formula, symmetry, method, remark, result
Ra₂ZrTiO₆, Fm-3m, r²SCAN+D3(BJ), doubtful, hole effective mass (harmonic mean over directions) 1.347 m_e
Na2TeO4, I-42m, SCAN+rVV10, doubtful, hole effective mass (harmonic mean over directions) 6.555 m_e
K₂HfH₆, P-62m, r²SCAN, -, hole effective mass (harmonic mean over directions) 2.469 m_e
Pb₃Zn₂Se₅, R3m, rVV10, -, hole effective mass (harmonic mean over directions) 0.543 m_e
MgGeN₂, P3m1, TASK, doubtful, hole effective mass (harmonic mean over directions) 1.011 m_e
Cs₂CaI₂Cl₂, I4/mmm, r²SCAN+D3(BJ), -, hole effective mass (harmonic mean over directions) 1.216 m_e; maximum phonon frequency at Γ (simulation cell) 253.4 1/cm
Ag2GaAlO4, Pnnm, r²SCAN, doubtful: two programs disagree under PBEsol, hole effective mass (harmonic mean over directions) 2.039 m_e
Cu2Ga2SSe3, C2, AM05, -, hole effective mass (harmonic mean over directions) 0.173 m_e
Ca₂CN₂Cl₂, C2/m, GLLB-SC, -, hole effective mass (harmonic mean over directions) 1.972 m_e
In₂Te₂BrI, Cm, optPBE-vdW, -, hole effective mass (harmonic mean over directions) 0.497 m_e; shear modulus (VRH average) 5.78 GPa; aggregate Young's modulus Y (VRH) 14.89 GPa; Poisson's ratio (Voigt–Reuss–Hill average) 0.289
GaAl₅PAs₅, P3m1, optB86b-vdW, -, hole effective mass (harmonic mean over directions) 0.257 m_e
AgBSe₂, C2/c, r²SCAN+rVV10, doubtful: it relaxed to a cell whose proportions differ from the given one's by over 8%, hole effective mass (harmonic mean over directions) 0.604 m_e
AlRhF6, R-3, MVS, doubtful, hole effective mass (harmonic mean over directions) 6.143 m_e
CaGaAlS4, P4/nbm, HLE16, -, hole effective mass (harmonic mean over directions) 1.054 m_e
B₆P₂AsSb₃, P3m1, TASK, -, hole effective mass (harmonic mean over directions) 0.225 m_e
Sc₂CuAgSn₂S₆, Cm, r²SCAN, -, hole effective mass (harmonic mean over directions) 0.615 m_e; maximum phonon frequency at Γ (simulation cell) 353.9 1/cm
Ba4SrAu2S4O4, Immm, TASK, doubtful, hole effective mass (harmonic mean over directions) 2.940 m_e
Y₂WN₄, Fddd, PBEsol, -, hole effective mass (harmonic mean over directions) 1.344 m_e; shear modulus (VRH average) 52.76 GPa; aggregate Young's modulus Y (VRH) 140.6 GPa; Poisson's ratio (Voigt–Reuss–Hill average) 0.333; isotropic aggregate V_P 5.566 km/s
ZrOsIrAl, F-43m, LDA, doubtful: the gap is so narrow that the bands may be inverted, hole effective mass (harmonic mean over directions) 0.117 m_e
MgHgZn₂Se₄, P3m1, GLLB-SC, -, hole effective mass (harmonic mean over directions) 0.315 m_e
NaBiSn2O6, Imm2, r²SCAN, -, hole effective mass (harmonic mean over directions) 2.196 m_e
KAgMgS2, P2/c, PBEsol, doubtful, hole effective mass (harmonic mean over directions) 0.707 m_e
CdIn₂SnO₆, R-3, PBEsol+D3, doubtful, hole effective mass (harmonic mean over directions) 1.780 m_e
ScGaAl₃N₅, Imm2, LDA, -, hole effective mass (harmonic mean over directions) 0.984 m_e
Li₂CdSnS₃Se, Cm, optB86b-vdW, doubtful, hole effective mass (harmonic mean over directions) 0.582 m_e
Li₂SiTe₃, Cc, TASK, -, hole effective mass (harmonic mean over directions) 0.630 m_e
CuHg2GaSe3S, P1, HSE06, -, hole effective mass (harmonic mean over directions) 0.183 m_e
In7P5As2, R3m, SCAN+rVV10, -, hole effective mass (harmonic mean over directions) 0.119 m_e
Na₂AsInTe₄, P2/m, MVS, doubtful, hole effective mass (harmonic mean over directions) 0.711 m_e
NaAgZnSiTe4, I-4, PBEsol, doubtful, hole effective mass (harmonic mean over directions) 0.266 m_e
Cs₂SeN₂, R-3m, WC, -, hole effective mass (harmonic mean over directions) 1.478 m_e
RbHgBiF₆, P312, r²SCAN, doubtful, hole effective mass (harmonic mean over directions) 5.111 m_e